First-principles data

optPBE-vdW run on La3AuAg3(100) surface (Imm2, orthorhombic), 7.4 Å thick film (remark: doubtful: it includes the strain energy of another functional's geometry) finished: surface energy = 0.93 J/m2
GGA-PBEsol run on CsRbH2Cl4(100) surface (I422, tetragonal), 10.7 Å thick film finished: surface energy = 0.11 J/m2
BLYP run on RhCu2 (P-3m1), (0001) surface, 18.8 Å film finished: density of states within about 0.2 eV of the Fermi level = 0.872 states/eV per atom
HSE12s run on BaCu2Se2 (Pnma), (001) surface, 5.3 Å film finished: electron affinity = 2.59 eV